Calculated properties

Q: What does transition-state theory on optB88-vdW//r2SCAN+rVV10 give for the reaction LaCp3 → La(C5H5)2* + C5H5* (LaCp3 = tris(cyclopentadienyl)lanthanum) at a full inhibitor layer of aniline (bound by aniline → C6H6N* + ½ H2; 4.5 per nm²), less one molecule per cell, on bare TiN(100) (1.78 nm² cell, gas at 10 Pa) (remark: not checked against measurements; from a constrained structure, not a true saddle; its electronic state is in doubt; the final products' energy is unknown; the inhibitors move aside, over an unknown barrier; with estimated vibrations)?
A: The log10 of the site-normalised net rate (s⁻¹) at 150 °C, parallel reactions not considered is -50.8, the log10 of the site-normalised net rate (s⁻¹) at 250 °C, parallel reactions not considered is -41.2 and the log10 of the site-normalised net rate (s⁻¹) at 350 °C, parallel reactions not considered is -34.7.

Task: estimate the transition-state theory on r2SCAN+rVV10 result for the reaction C3H9Si* + HNMe2 → C5H15NSi + H* (HNMe2 = dimethylamine) at a full inhibitor layer of (dimethylamino)trimethylsilane (bound by SiMe3(NMe2) + H* → SiC3H9* + C2H7N; 0.7 per nm²) on methyl-terminated amorphous SiO2 with residual OH (2.8 Si-CH3 and 1.4 OH per nm²), a model of SiOCH (1.45 nm² supercell, gas pressure 10 Pa) (remark: this method missed its lab check on layers' densities and losses; a higher saddle may lie on the way; one patch of a glass that a learned potential made; the slab may have a lower form).
Answer: log10 of the site-normalised net rate (s⁻¹) at 150 °C, parallel reactions not considered -10.5, log10 of the site-normalised net rate (s⁻¹) at 250 °C, parallel reactions not considered -8.7, log10 of the site-normalised net rate (s⁻¹) at 350 °C, parallel reactions not considered -7.4 and log10 of the site-normalised net rate (s⁻¹) at 450 °C, parallel reactions not considered -6.5

Q: What does transition-state theory on optB88-vdW//r2SCAN+rVV10 give for the reaction Mo(cht)(CO)2* + H2 → Mo(cht)(CO)2(H2) (which leaves the surface) on amorphous HfO2 surface with 6.7 OH per nm², after dissociative adsorption Mo(cht)(CO)3 → Mo(cht)(CO)2* + CO (1.19 nm² supercell, gas pressure 10 Pa) (remark: not checked against measurements; a higher saddle may lie on the way; one patch of a glass that a learned potential made; the precursor's own reaction is doubtful; the reference surface relaxed to a lower form; the surface rearranged as it relaxed)?
A: The log10 of the site-normalised net rate (s⁻¹) at 150 °C, parallel reactions not considered is -5.5, the log10 of the site-normalised net rate (s⁻¹) at 250 °C, parallel reactions not considered is -3.5, the log10 of the site-normalised net rate (s⁻¹) at 350 °C, parallel reactions not considered is -2.3 and the log10 of the site-normalised net rate (s⁻¹) at 450 °C, parallel reactions not considered is -1.5.

Task: estimate the transition-state theory on rev-vdW-DF2//r2SCAN+rVV10 result for the reaction WOCl4 → WOCl4* (between the inhibitors) at a full inhibitor layer of butanethiol (bound by BuSH → C4H9S* + ½ H2; 6.1 per nm²), less one molecule per cell, on bare W(110) (1.48 nm² cell, gas at 10 Pa) (remark: not checked against measurements; a lower path may exist; from a constrained structure, not a true saddle; its electronic state is in doubt; the adsorbed precursor is ionized, so this holds only at about one per cell; the inhibitors move aside, over an unknown barrier; the reference layer relaxed to a lower form; the top may be a constrained point on the way into the layer; with estimated vibrations).
Answer: log10 of the site-normalised net rate (s⁻¹) at 250 °C, parallel reactions not considered 4.1, log10 of the site-normalised net rate (s⁻¹) at 400 °C, parallel reactions not considered 3.5 and log10 of the site-normalised net rate (s⁻¹) at 550 °C, parallel reactions not considered 0.5

Task: estimate the transition-state theory on optB88-vdW//r2SCAN+rVV10 result for the reaction NiCp2 → Ni(C5H5)* + C5H5* (NiCp2 = bis(cyclopentadienyl)nickel) at a full inhibitor layer of aniline (bound by aniline → C6H6N* + ½ H2; 1.9 per nm²), less one molecule per cell, on bare Ru(0001) slab (1.57 nm² supercell, gas pressure 10 Pa) (remark: not checked against measurements; a higher saddle may lie on the way; from a constrained structure, not a true saddle; with estimated vibrations).
Answer: log10 of the site-normalised net rate (s⁻¹) at 150 °C, parallel reactions not considered 4.3, log10 of the site-normalised net rate (s⁻¹) at 250 °C, parallel reactions not considered 4.2 and log10 of the site-normalised net rate (s⁻¹) at 350 °C, parallel reactions not considered 4.2

Q: What does transition-state theory on r2SCAN+rVV10 give for the reaction Mo(CO)6 → Mo(CO)5* + CO* at a full inhibitor layer of acetic acid (bound by AcOH → C2H3O* + O* + ½ H2; 3.9 per nm²), less one molecule per cell, on bare Mo(110) slab (1.54 nm² supercell, gas pressure 10 Pa) (remark: not checked against measurements; from a constrained structure, not a true saddle; no saddle was found; the product can fall back, so it assumes a further step that takes 1 s; with estimated vibrations)?
A: The log10 of the site-normalised net rate (s⁻¹) at 150 °C, parallel reactions not considered is 4.2, the log10 of the site-normalised net rate (s⁻¹) at 250 °C, parallel reactions not considered is 3.4 and the log10 of the site-normalised net rate (s⁻¹) at 350 °C, parallel reactions not considered is 0.5.

Task: estimate the transition-state theory on optB88-vdW//r2SCAN+rVV10 result for the reaction Ru(tmm)(CO)3 → Ru(tmm)(CO)2* + CO* (Ru(tmm)(CO)3 = tricarbonyl(trimethylenemethane)ruthenium) at a full inhibitor layer of (dimethylamino)dimethyl(octyl)silane (bound by SiMe2(nOct)(NMe2) → SiC12H28N* + ½ H2; 1.3 per nm²), less one molecule per cell, on bare Cu(111) slab (1.48 nm² supercell, gas pressure 10 Pa) (remark: not checked against measurements; the product can fall back, so it assumes a further step that takes 1 s; with estimated vibrations).
Answer: log10 of the site-normalised net rate (s⁻¹) at 150 °C, parallel reactions not considered 1.0, log10 of the site-normalised net rate (s⁻¹) at 250 °C, parallel reactions not considered -1.5 and log10 of the site-normalised net rate (s⁻¹) at 350 °C, parallel reactions not considered -3.3

Q: What does transition-state theory on optB88-vdW//r2SCAN+rVV10 give for the reaction O-H* + Si(nPr)(OMe)3 → O-Si(nPr)(OMe)2* + MeOH (Si(nPr)(OMe)3 = trimethoxy(propyl)silane) on β-Si3N4(0001) surface with OH and NH densities of 6.0 and 6.0 nm⁻², respectively (1.50 nm² supercell, gas pressure 10 Pa) (remark: r2SCAN+rVV10 missed its lab check on sticking probabilities; a lower path may exist; the slab has a lower form)?
A: The log10 of the site-normalised net rate (s⁻¹) at 150 °C, parallel reactions not considered is -4.0, the log10 of the site-normalised net rate (s⁻¹) at 250 °C, parallel reactions not considered is -3.9, the log10 of the site-normalised net rate (s⁻¹) at 350 °C, parallel reactions not considered is -3.9 and the log10 of the site-normalised net rate (s⁻¹) at 450 °C, parallel reactions not considered is -3.9.